Calculated properties

MnTi₃ [Immm, No. 71], at 6 GPa by PET-OMAD-S (machine-learned potential) => volume 14.0 Å³/atom
MoV₆ [R3̄, No. 148], under biaxial strain of +1.5% in the (0001) plane by r2SCAN+rVV10 => volume 13.6 Å³/atom
Ag₂MgSr [R3̄m, No. 166] by HISS => volume 27.2 Å³/atom
AsBa₄BiSb₂Zn₂ [Pm, No. 6] by r2SCAN => volume 35.1 Å³/atom
Br₂CdClRb [P2₁/m, No. 11], under biaxial strain of -1.5% in the (001) plane by PET-OMAD-S (machine-learned potential) => volume 31.3 Å³/atom
Ba₃MgO₄ [Cmmm, No. 65] by SOGGA => volume 18.0 Å³/atom
Ag₂PdPt₅ [Immm, No. 71] by r2SCAN => volume 15.6 Å³/atom
ordered Cd₀.₇₅Hg₀.₂₅Te [R3m, No. 160], at 2 GPa by HSE12 => volume 33.6 Å³/atom
AlIn₅ [C2/m, No. 12] by PBEsol => volume 24.2 Å³/atom
ordered CdS₀.₅Te₀.₅ [Pmn2₁, No. 31], at 2 GPa by r2SCAN+D3(BJ)+SOC => volume 28.3 Å³/atom
AgGe₂Rb [P4/mmm, No. 123] by AM05 => volume 49.1 Å³/atom
As₄MoTaW₂ [Pmm2, No. 25] by optB88-vdW => volume 16.9 Å³/atom
Nb4CN3 [Cmm2] by r2SCAN => volume 11.0 Å³/atom
Cu₂Nb₃ [I4/mmm, No. 139], at 4 GPa by HSE06 => volume 15.3 Å³/atom
HSe₂Y [R3m, No. 160] by PET-OMat-S (machine-learned potential) => volume 26.4 Å³/atom
CuMg₃Pd₂ [P4/mmm, No. 123] by LDA => volume 14.8 Å³/atom